Computed values

Q: What does GGA-PBEsol give for Sr2CaGaN3 [P4/mmm] (+1.8% shear strain between [110] and [001]) (remark: without LO-TO splitting)?
A: The top optical phonon is 808 cm⁻¹.